Calculations on Ge on Hf's site in HfZrO4 in Pc (polar orthorhombic phase, Hf and Zr in alternate (001) planes, charge 0) with r2SCAN meta-GGA (remark: such values missed their lab check, which had only other elements) yield an initial-state Zr 3d core-level binding energy shift relative to the pristine crystal for an atom 3.3 Å from the defect center of -0.03 eV, a ΔEB(Zr 3d) relative to the perfect crystal (initial state, mean of 2 atoms 3.4 Å from the defect centre) of 0.03 eV, an initial-state Zr 3d core-level binding energy shift relative to the pristine crystal for an atom 3.6 Å from the defect center of 0.07 eV and an initial-state Zr 3d core-level binding energy shift relative to the pristine crystal for an atom 4.1 Å from the defect center of -0.27 eV.
With r2SCAN meta-GGA, we obtain for the complex formed by an oxygen vacancy and oxygen-site fluorine in m-ZrO2 (net charge -1, at one O lattice position having 4 Zr atoms 2.15 to 2.27 Å away and another having 3 Zr atoms 2.05 to 2.16 Å away) (remark: such values missed their lab check, which had only other elements) an initial-state Zr 3d core-level binding energy shift relative to the pristine crystal for an atom 4.8 Å from the defect center of -0.34 eV and an initial-state Zr 3d core-level binding energy shift relative to the pristine crystal for an atom 5.2 Å from the defect center of -0.30 eV.